Computed values

At the PET-MAD-S 1.6 (machine-learned potential) level, a two-dimensional structure of BiSb3Se2Te4 shows a lowest optical phonon at the zone centre (negative if imaginary) of 37.31 cm⁻¹.